{"formula": "Si", "case": "O-Au pair (O_i–Au_Si), in the q = +1 charge state", "xc": "r2SCAN meta-GGA", "remark": "such values missed their lab check; one k-point can split like atoms by about 0.3 eV; the frozen core may make Si's shifts 10 to 20% too large", "initial-state Si 2p binding-energy shift from the perfect crystal (one atom 3.9 Å from the defect's centre) [eV]": 0.38, "initial-state Si 2p binding-energy shift from the perfect crystal (one atom 4.0 Å from the defect's centre) [eV]": 0.38, "initial-state Si 2p binding-energy shift from the perfect crystal (one atom 4.7 Å from the defect's centre) [eV]": 0.11, "initial-state Si 2p binding-energy shift from the perfect crystal (one atom 4.8 Å from the defect's centre) [eV]": 0.20, "initial-state Si 2p binding-energy shift from the perfect crystal (one atom 5.0 Å from the defect's centre) [eV]": 0.35}